bare Mo(110), band of the symmetric C-H stretch of CH3 bonded to O (one mode per cell) at the reacting site before the step OMe* → H2C=O* + H* (earlier: OMe is adsorbed alone), 1.1 nm² cell | rev-vdW-DF2 | average bond length for the stretching mode: 1.101 Å
amorphous SiO2 with 4.1 OH per nm², band of the symmetric C-H stretch of CH3 bonded to O (one mode per cell) at the reacting site after the step O-H* + SiMe3(OMe) → O-SiMe2(OMe)* + CH4, 1.5 nm² cell | rev-vdW-DF2 (remark: one small patch, and a learned potential made the glass; the product may have lower forms) | average bond length for the stretching mode: 1.101 Å